DFT results

rhombohedral SnSb2Te4 (0001) on top of orthorhombic Ca2SnO4 (010) was studied in r2SCAN+rVV10, where its ideal work of separation (W_sep) equals 0.455 J/m2, its shortest interfacial contact distance equals 2.17 Å and its interfacial dipole shift equals 1.03 eV. cubic TiN (100) on top of tetragonal BaSe3 (100) was studied in r2SCAN+rVV10 (remark: this method failed a lab check: work of separation), where its ideal work of separation (W_sep) equals 0.795 J/m2. Within r2SCAN+rVV10, R-3 Mo3Te4(10-11) on Fm-3m Au(111), fit 2 is found to have an ideal work of separation (W_sep) of 1.07 J/m2, a shortest interfacial contact distance of 2.70 Å and a contact potential difference Φ(film) − Φ(substrate) of -0.284 eV. Within r2SCAN+rVV10, C15 LuIr2 (111) on top of orthorhombic Ba5Sb4 (201) is found to have a shortest interfacial contact distance of 2.59 Å and an interfacial dipole shift of 2.85 eV.